DFT results

We ran MACE-MPA-0 (machine-learned potential) on TiTaMoCo9 (space group P4mm) and found that its E_form is -0.18 eV atom⁻¹.
We ran MACE-MPA-0 (machine-learned potential) on Ni₃InBi (space group P6̄m2) and found that its E_form is 0.06 eV atom⁻¹.
When Hf2Zr2SnS10 (space group P-3m1) is calculated with LDA (remark: doubtful: it includes the strain energy of another functional's geometry), the E_form is -1.45 eV atom⁻¹.
When SnWS4 (space group P-6m2) is calculated with rVV10, the E_form is -0.45 eV atom⁻¹.